Calculated properties

amorphous In-Zn oxide (In:Zn = 5:1), O atom (neighbours Zn at 1.86 Å (which has 4 O), Zn at 2.01 Å (5 O), In at 2.12 Å (5 O), In at 2.27 Å (5 O); 2.72 Å from the defect) at an O vacancy (charge 0; the missing O was bonded to 2 In and 2 Zn; nearest metals In at 1.6 Å, Zn at 1.9 Å, In at 2.2 Å, Zn at 2.7 Å and In at 3.8 Å)
functional: LAK with a full core hole on r2SCAN geometries
remark: such values missed their lab check; a learned potential made the glass; it may ionize in a larger cell
defect-induced shift of the same atom's O K-edge onset: 0.03 eV
defect-induced shift of the same atom's O K-edge absorption centroid: -0.01 eV

amorphous phase of In-Ga-Zn-O with 2:3:1 cation stoichiometry, O atom (neighbours Ga at 1.81 Å (which has 4 O), Ga at 1.85 Å (3 O), In at 2.24 Å (6 O); 3.26 Å from the defect) at an O vacancy (charge 0; the missing O was bonded to 1 In and 2 Ga; nearest metals Ga at 1.7 Å, Ga at 1.8 Å, In at 2.6 Å, In at 3.2 Å and Zn at 3.5 Å)
functional: LAK with a full core hole on r2SCAN geometries
remark: such values missed their lab check; a learned potential made the glass
defect-induced shift of the same atom's O K-edge onset: -0.36 eV
defect-induced shift of the same atom's O K-edge absorption centroid: 0.32 eV

low-density a-InGaZnO4 model with ρ = 4.75 g·cm⁻³, O atom (neighbours Ga at 1.94 Å (which has 4 O), Zn at 2.00 Å (4 O), In at 2.17 Å (5 O), In at 2.25 Å (5 O); 1.8 Å from the defect) at an O vacancy (charge +2; the missing O was bonded to 2 In and 1 Ga; nearest metals Ga at 1.7 Å, In at 2.5 Å, In at 2.7 Å, Zn at 3.1 Å and In at 3.4 Å)
functional: LAK with a full core hole on r2SCAN geometries
remark: such values missed their lab check; a learned potential made the glass
defect-induced shift of the same atom's O K-edge onset: 0.45 eV
defect-induced shift of the same atom's O K-edge absorption centroid: 0.24 eV

amorphous Ga-Zn oxide (Ga:Zn = 1:1), O atom (neighbours Ga at 1.92 Å (which has 4 O), Zn at 2.00 Å (4 O), Zn at 2.01 Å (4 O), Zn at 2.15 Å (4 O); 3.04 Å from the defect) at an O vacancy (charge 0; the missing O was bonded to 2 Ga and 1 Zn; nearest metals Ga at 1.7 Å, Zn at 1.9 Å, Ga at 2.9 Å, Ga at 3.0 Å and Ga at 3.6 Å)
functional: r2SCAN with a full core hole
remark: such values missed their lab check; a learned potential made the glass; includes a lasting rearrangement of the glass
defect-induced shift of the same atom's O K-edge onset: 0.85 eV
defect-induced shift of the same atom's O K-edge absorption centroid: -0.01 eV